Simulation summary

When H in an interstitial position (H(i)) in ordered Ga0.875Al0.125As (F-43m) (an ordered alloy) is calculated with r2SCAN, the nearest-neighbour distance dNN of H (neighbour: As), charge +1 is 1.51 Å and the nearest-neighbour distance dNN of H (neighbour: Al), charge -1 is 1.65 Å.